Calculated properties

Task: estimate the PET-OMat-S (machine-learned potential) result for Hf substituting for Sc (10-fold site) in Sc3Pd2 (space group R-3) (1 in 18).
Answer: substitutional energy 0.53 eV

Q: What does HSE06 give for Ba substituting for Cs in Cs2AgAuTe2 (space group P-6m2) (1 in 8) (remark: doubtful: it includes the strain energy of another functional's geometry)?
A: The substitutional energy is -0.29 eV.

Task: estimate the r2SCAN+rVV10 result for S substituting for F in SrY2F8 (space group P4/mmm, tetragonal) (1 of 24 replaced).
Answer: substitutional energy 5.71 eV

Q: What does WC give for Hf substituting for Sr (site 1 of 2) in BaSr2Cu (space group R3m) (1 in 14) (remark: doubtful: it includes the strain energy of another functional's geometry)?
A: The substitutional energy is 0.85 eV.

Q: What does PET-MAD-S 1.6 (machine-learned potential) give for W substituting for Nb (15-fold site) in Nb6Zn7 (space group R-3m, rhombohedral) (1 of 24 replaced)?
A: The substitutional energy is 0.75 eV.

Task: estimate the rVV10 result for Bi substituting for Hg in montroydite (HgO) (space group Pnma) (1 in 16).
Answer: substitutional energy -1.11 eV

Task: estimate the HSE06 result for Y substituting for Sc in ScRhIn5 (space group P4/mmm, tetragonal) (1 of 4 replaced) (remark: doubtful: it includes the strain energy of another functional's geometry).
Answer: substitutional energy -0.57 eV

Q: What does r2SCAN+D3(BJ) give for Zn substituting for Ag in YAgS2 (space group P3m1, trigonal) (1 of 9 replaced)?
A: The substitutional energy is 0.68 eV.

Q: What does PBEsol give for S substituting for Te in AgAl3As2Te2 (space group P-4m2, tetragonal) (1 of 8 replaced)?
A: The substitutional energy is -0.88 eV.

Task: estimate the PBEsol result for Se substituting for As (site 2 of 3) in InAl5N3As3 (space group Cm, monoclinic) (1 of 9 replaced).
Answer: substitutional energy -0.64 eV

Task: estimate the HSE06+D3(BJ) result for Pb substituting for Sn in Hf2SnS3Se3 (space group P3m1, trigonal) (1 of 4 replaced) (remark: doubtful: it includes the strain energy of another functional's geometry).
Answer: substitutional energy 1.59 eV

Task: estimate the r²SCAN result for S substituting for C in Zr4CN3 (space group P4/mmm) (1 in 4).
Answer: substitutional energy 0.47 eV